Simulation summary

formula & system & theory & remark & result \\
\hline
the aqueous oxidation of the Si-Ge bond of Si(OH)3-GeH3 (a cluster model of SiGe) by H2SO5 & 3 further explicit waters, etchant at 1 mol/L, its parts already together, multistep oxidation & LC-ωPBE-D3(BJ)/SMD//B3LYP-D4 & this method missed its lab check; ωB97M-V's barriers for Ge and SiGe are far above those from measured etch rates & largest free energy barrier at 25 °C measured from the reactants or any preceding minimum 97.9 kJ/mol; log10(k$_{Eyring}$/s⁻¹) per bond at 25 °C with 1 mol/L pre-associated etchant -4.4 \\
Zn(OH)(H$_2$O)$_2$-OZn(OH)(H$_2$O)$_2$ + H$_2$PO$_4$⁻ reaction in water (Zn-O cleavage, cluster model of In, Ga, Zn or Sn oxide, e.g. IGZO, ITO) & microsolvated by 3 additional H2O, etchant at 1 M, associative route (new group binds the metal first), not the lowest identified & r2SCAN-D4/SMD//B3LYP-D4 & this method missed its lab check; the metal has fewer neighbors than in many solids, so may react far more easily than its film; the metal may hold too few waters; ωB97M-V's barriers on metals are below measured ones; forms with a further bridge, which can be much lower, were left out & largest free energy barrier at 25 °C measured from the reactants or any preceding minimum 18.5 kJ/mol \\
Mo–O bond cleavage in MoO$_2$(OH)-OMoO$_2$OH (a cluster model of MoO$_3$) by F⁻ in aqueous solution & 1 M etchant, no further explicit water, pathway beginning with the metal binding the incoming group & LC-ωPBE-D3(BJ)/SMD//B3LYP-D4 & this method missed its lab check; the vibrations don't confirm a saddle; the metal has fewer neighbors than in many solids, so may react far more easily than its film; the metal may hold too few waters; with so few waters the barrier may be far off; ωB97M-V's barriers on metals are below measured ones; forms with a further bridge, which can be much lower, were left out & largest free energy barrier at 25 °C measured from the reactants or any preceding minimum 21.3 kJ/mol; log₁₀(k$_{TST}$/s⁻¹) per bond (25 °C, [etchant] = 1 M) 9.1 \\
the aqueous cleavage of the Si-O bond of Si(C2H5)(CH3)2-OSiH3 (a cluster model of a silylated oxide or low-k film) by HF2⁻ & 3 further explicit waters, etchant at 1 mol/L, associative path & r2SCAN-D4/SMD//B3LYP-D4 & this method missed its lab check & largest free energy barrier at 25 °C measured from the reactants or any preceding minimum 89.2 kJ/mol; log₁₀(k$_{TST}$/s⁻¹) per bond (25 °C, [etchant] = 1 M) -2.8 \\
the aqueous oxidation of the Ge-Si bond of GeH(SiH3)2-SiH3 (a cluster model of SiGe) by H2O2 with F⁻ & 3 further explicit waters, etchant at 1 mol/L, its parts already together, multistep oxidation & PBE0-D3(BJ)/SMD//B3LYP-D4 & this method missed its lab check; ωB97M-V's barriers for Ge and SiGe are far above those from measured etch rates & largest free energy barrier at 25 °C measured from the reactants or any preceding minimum 89.8 kJ/mol; log10(k$_{Eyring}$/s⁻¹) per bond at 25 °C with 1 mol/L pre-associated etchant -2.9 \\
aqueous H$_2$O$_2$ oxidation, with HCl participating, of the Ge–Si bond in a cluster mimicking SiGe (GeH(OH)$_2$-SiH$_3$) & 1 mol dm⁻³ preassociated etchant, 3 further water molecules treated explicitly, oxidation in more than one elementary step & ωB97M-V/SMD//B3LYP-D4 & this method missed its lab check; ωB97M-V's barriers for Ge and SiGe are far above those from measured etch rates & largest free energy barrier at 25 °C measured from the reactants or any preceding minimum 58.9 kJ/mol; log10(k$_{Eyring}$/s⁻¹) per bond at 25 °C with 1 mol/L pre-associated etchant 2.5 \\
aqueous H$_2$O$_2$ oxidation, with NH$_3$ participating, of the Si–Ge bond in a cluster mimicking SiGe (SiH$_3$-GeH$_3$) & 3 more H2O in the explicit shell, preassociated etchant at 1 mol/L, alternative to the lowest route, oxidation via several elementary steps & r2SCAN-D4/SMD//B3LYP-D4 & this method missed its lab check; the vibrations don't confirm a saddle; ωB97M-V's barriers for Ge and SiGe are far above those from measured etch rates & largest free energy barrier at 25 °C measured from the reactants or any preceding minimum 67.5 kJ/mol \\
aqueous-phase Si–F hydrolysis of Si(OH)$_3$-F by H2O & no further explicit waters, etchant at 1 mol/L, associative path & LC-ωPBE-D3(BJ)/SMD//B3LYP-D4 & this method missed its lab check & largest free energy barrier at 25 °C measured from the reactants or any preceding minimum 130.7 kJ/mol; per-bond log10 TST rate (rate in s⁻¹) in water alone at T = 25 °C -10.1 \\
Si-O bond breaking by OH⁻(aq) in SiO$_2$ modeled as a SiF$_3$-OSiH$_3$ cluster & 1 M etchant, 2 more waters treated explicitly, associative channel & LC-ωPBE-D3(BJ)/SMD//B3LYP-D4 & this method missed its lab check & largest free energy barrier at 25 °C measured from the reactants or any preceding minimum 67.2 kJ/mol; log₁₀(k$_{TST}$/s⁻¹) per bond (25 °C, [etchant] = 1 M) 1.0 \\
Si-Ge bond breaking by NH$_2$O⁻(aq) in SiGe modeled as a SiH(GeH$_3$)$_2$-GeH$_3$ cluster & 1 M etchant, 3 more waters treated explicitly, associative channel & ωB97M-V/SMD//B3LYP-D4 & this method missed its lab check; ωB97M-V's barriers for Ge and SiGe are far above those from measured etch rates & largest free energy barrier at 25 °C measured from the reactants or any preceding minimum 61.3 kJ/mol; log₁₀(k$_{TST}$/s⁻¹) per bond (25 °C, [etchant] = 1 M) 2.1; Eyring log(k$_2$/M⁻¹ s⁻¹) per bond at 25 °C and infinite dilution 2.1 \\
Si–O bond cleavage in SiF$_3$-OTi(OH)$_3$ (titanium silicate cluster model) by H$_3$PO$_4$ in aqueous solution & 1 M etchant, 3 more waters treated explicitly, associative channel & ωB97M-V/C-PCM//B3LYP-D4 & this method missed its lab check; the vibrations don't confirm a saddle; the metal has fewer neighbors than in many solids, so may react far more easily than its film; the metal may hold too few waters; forms with a further bridge, which can be much lower, were left out & largest free energy barrier at 25 °C measured from the reactants or any preceding minimum 54.7 kJ/mol; log₁₀(k$_{TST}$/s⁻¹) per bond (25 °C, [etchant] = 1 M) 3.2 \\
the aqueous cleavage of the Si-O bond of Si(CH=CH2)(CH3)2-OSiH3 (a cluster model of a silylated oxide or low-k film) by F⁻ & 3 further explicit waters, etchant at 1 mol/L, associative path & ωB97M-V/C-PCM//B3LYP-D4 & this method missed its lab check & largest free energy barrier at 25 °C measured from the reactants or any preceding minimum 83.6 kJ/mol; log₁₀(k$_{TST}$/s⁻¹) per bond (25 °C, [etchant] = 1 M) -1.9 \\
the aqueous cleavage of the Si-O bond of SiF3-OSi(OH)3 (a cluster model of SiO2) by acid hydrolysis with H3O⁺ & 2 further explicit waters, etchant at 1 mol/L, an alternative to the lowest path found, associative path & r2SCAN-D4/SMD//B3LYP-D4 & this method missed its lab check; probably too high, as the hydronium must stay beside the bond & largest free energy barrier at 25 °C measured from the reactants or any preceding minimum 74.2 kJ/mol \\
oxidation of the Ge-Si bond in the SiGe cluster model Ge(OH)$_3$-SiH$_3$ by aqueous peracetic acid & 3 extra explicit H2O, [etchant] = 1 M, multistep oxidation pathway & LC-ωPBE-D3(BJ)/SMD//B3LYP-D4 & this method missed its lab check; ωB97M-V's barriers for Ge and SiGe are far above those from measured etch rates & largest free energy barrier at 25 °C measured from the reactants or any preceding minimum 77.4 kJ/mol; log₁₀(k$_{TST}$/s⁻¹) per bond (25 °C, [etchant] = 1 M) -0.8 \\
aqueous oxidation of the Si-P bond of SiH2(OH)-PH2 (a cluster model of phosphorus-doped silicon) by H2O2 with F⁻ & 3 more H2O in the explicit shell, preassociated etchant at 1 mol/L, alternative to the lowest route, oxidation via several elementary steps & LC-ωPBE-D3(BJ)/SMD//B3LYP-D4 & this method missed its lab check & largest free energy barrier at 25 °C measured from the reactants or any preceding minimum 115.5 kJ/mol \\
aqueous cleavage of the Si-H bond of Si-H at a corner of a ten-atom cage cut from silicon and capped with H, as on a (111) face (a cluster model of silicon) by HF with H3O⁺ & 3 additional explicit water molecules, 1 M preassociated etchant, direct pathway without adduct formation & LC-ωPBE-D3(BJ)/SMD//B3LYP-D4 & this method missed its lab check & largest free energy barrier at 25 °C measured from the reactants or any preceding minimum 152.0 kJ/mol; log10(k$_{Eyring}$/s⁻¹) per bond at 25 °C with 1 mol/L pre-associated etchant -13.8 \\
aqueous reaction of H$_3$PO$_4$ plus H$_3$O⁺ with B(OH)F-OSi(OH)$_3$ (a cluster representing borosilicate glass) that breaks the B-O bond & 3 more waters included explicitly, 1 mol dm⁻³ etchant with its components already associated, proceeds associatively, not by the lowest path found & LC-ωPBE-D3(BJ)/SMD//B3LYP-D4 & this method missed its lab check & largest free energy barrier at 25 °C measured from the reactants or any preceding minimum 62.3 kJ/mol \\
the aqueous cleavage of the Si-O bond of Si(OSiH3)(OH)2-OSiH3 (a cluster model of SiO2) by H3PO4 & 6 further explicit waters, etchant at 1 mol/L, an alternative to the lowest path found, associative path & ωB97M-V/C-PCM//B3LYP-D4 & this method missed its lab check & largest free energy barrier at 25 °C measured from the reactants or any preceding minimum 91.4 kJ/mol \\
Si–N bond-breaking reaction of Si(NHSiH$_3$)F$_2$-NHSiH$_3$ (a cluster representing silicon nitride) with HF and HCl in water & 3 more waters included explicitly, 1 mol dm⁻³ etchant with its components already associated, proceeds associatively, not by the lowest path found & ωB97M-V/SMD//B3LYP-D4 & this method missed its lab check; ωB97M-V's Si-N barriers are far below those from measured etch rates & largest free energy barrier at 25 °C measured from the reactants or any preceding minimum 57.1 kJ/mol \\
the aqueous oxidation of the Si-C bond of Si(OH)2F-CH2SiH3 (a cluster model of SiC or SiCO) by HO2⁻ & 3 further explicit waters, etchant at 1 mol/L, multistep oxidation & ωB97M-V/C-PCM//B3LYP-D4 & this method missed its lab check; probably too high, as this functional overestimates saddles with a long O-O bond & largest free energy barrier at 25 °C measured from the reactants or any preceding minimum 130.4 kJ/mol; log₁₀(k$_{TST}$/s⁻¹) per bond (25 °C, [etchant] = 1 M) -10.0 \\
Si–N bond cleavage by aqueous H$_2$PO$_4$⁻ in the silicon nitride cluster model Si(NHSiH$_3$)F$_2$-NHSiH$_3$ & 3 additional explicit waters, etchant concentration 1 mol/L, associative mechanism, alternative to the lowest-energy path located & ωB97M-V/C-PCM//B3LYP-D4 & this method missed its lab check; ωB97M-V's Si-N barriers are far below those from measured etch rates & largest free energy barrier at 25 °C measured from the reactants or any preceding minimum 43.0 kJ/mol \\
Si-O bond breaking by OH⁻(aq) in SiO$_2$ modeled as a Si(OH)$_2$F-OSiH$_3$ cluster & 1 M etchant, 6 more waters treated explicitly, associative channel & ωB97M-V/SMD//B3LYP-D4 & this method missed its lab check & largest free energy barrier at 25 °C measured from the reactants or any preceding minimum 58.7 kJ/mol; log₁₀(k$_{TST}$/s⁻¹) per bond (25 °C, [etchant] = 1 M) 2.5; Eyring log(k$_2$/M⁻¹ s⁻¹) per bond at 25 °C and infinite dilution 8.4 \\
Si–N bond cleavage by aqueous OH⁻ in the silicon nitride cluster model Si(OH)$_3$-NHSiH$_3$ & 1 M etchant, 4 more waters treated explicitly, associative channel & ωB97M-V/SMD//B3LYP-D4 & this method missed its lab check; ωB97M-V's Si-N barriers are far below those from measured etch rates & largest free energy barrier at 25 °C measured from the reactants or any preceding minimum 61.5 kJ/mol; log₁₀(k$_{TST}$/s⁻¹) per bond (25 °C, [etchant] = 1 M) 2.0; Eyring log(k$_2$/M⁻¹ s⁻¹) per bond at 25 °C and infinite dilution 5.3 \\
aqueous oxidation of the Si-Si bond of Si(BH3⁻)(SiH3)(OH)-SiH3 (a cluster model of silicon with boron) by H2O2 & +3 explicit H₂O, c(etchant) = 1 mol/L, stepwise oxidation, alternative to the most favorable path found & ωB97M-V/SMD//B3LYP-D4 & this method missed its lab check & largest free energy barrier at 25 °C measured from the reactants or any preceding minimum 131.1 kJ/mol \\